compound, case, theory, remark, distance between the antimony solute and its closest nickel neighbor [Å], distance between the antimony solute and its closest silicon neighbor [Å], distance between the antimony solute and its closest carbon neighbor [Å], atoms-in-molecules (AIM) charge of the Sb solute atom [e], Voronoi cell volume of the Sb solute [Å3]
Sb substituting for Si at the coincidence interface of Pnma NiSi(010) with two sheets of graphene, "most stable site, one solute atom per 1.13 nm², matched at 4:21 surface cells, rotated by 12.6°, graphene strained by 2.4% and 1%", r2SCAN+rVV10, "an idealized interface, with no sites tried inside the graphene", 2.53, 3.00, 3.25, 0.22, 21.4